Calculated properties

[PET-OMAD-S (machine-learned potential)] ordered Sn0.25Ge0.75 (space group P3m1, No. 156), uniaxial strain ε = -2.4% along [0001]: strain-induced change in total energy = 4.343 meV/atom, applied uniaxial stress (σ > 0 for tension) = -2.271 GPa
[GGA-PBE] MgPb2S2Se (space group Immm, No. 71), biaxial ε∥ = -2.4%, (001) plane: strain-induced change in total energy = 9.598 meV/atom, ⟨σ∥⟩ (tension positive) = -2.608 GPa
[PET-OMat-S (machine-learned potential)] Sn3GeO8 (space group C2/m), +1.5% biaxial strain in the (001) plane: strain-induced change in total energy = 4.264 meV/atom, ⟨σ∥⟩ (tension positive) = 3.741 GPa
[CHGNet 0.3.0 (machine-learned potential)] LaY3O6 (space group R3, No. 146), biaxial ε∥ = -1%, (0001) plane: strain-induced change in total energy = 1.976 meV/atom, ⟨σ∥⟩ (tension positive) = -2.065 GPa
[rigid-ion Morse (force field)] SnSi2O6 (space group C2, No. 5), uniaxial strain ε = +2% along [001] (remark: doubtful: it relaxed to a cell whose proportions differ from the given one's by over 8%): strain-induced change in total energy = 0.928 meV/atom, applied uniaxial stress (σ > 0 for tension) = 0.995 GPa
[RPBE] 4H-Ge (space group P63/mmc), -1.2% biaxial strain in the (0001) plane: strain-induced change in total energy = 3.272 meV/atom, ⟨σ∥⟩ (tension positive) = -1.637 GPa
[MACE-MPA-0 (machine-learned potential)] MnRh2O4 (space group Fd-3m), +6.75% shear strain between [001] and [110]: strain-induced change in total energy = 8.359 meV/atom, shear stress τ = 3.313 GPa
[GGA-PBEsol] ordered AlP0.75As0.25 (space group Pm, No. 6), (100) in-plane biaxial strain of +1.5%, no out-of-plane cell relaxation: strain-induced change in total energy = 5.582 meV/atom, ⟨σ∥⟩ (tension positive) = 2.820 GPa
[r²SCAN] Cd5S2Se3 (space group C2/m), +2.25% shear strain between [100] and [010]: strain-induced change in total energy = 1.289 meV/atom, shear stress τ = 0.836 GPa
[PET-OMat-S (machine-learned potential)] YAlO3 perovskite, uniaxial strain ε = -1% along [001]: strain-induced change in total energy = 0.889 meV/atom, applied uniaxial stress (σ > 0 for tension) = -2.737 GPa
[PET-OMat-S (machine-learned potential)] Ti3Pt3GeSi2 (space group P-62m, No. 189), biaxial ε∥ = +2%, (0001) plane: strain-induced change in total energy = 5.880 meV/atom, ⟨σ∥⟩ (tension positive) = 2.207 GPa
[MACE-MPA-0 (machine-learned potential)] ordered Si0.5Ge0.5 (space group Pmma, No. 51), biaxial ε∥ = +2.4%, (100) plane: strain-induced change in total energy = 12.00 meV/atom, ⟨σ∥⟩ (tension positive) = 3.534 GPa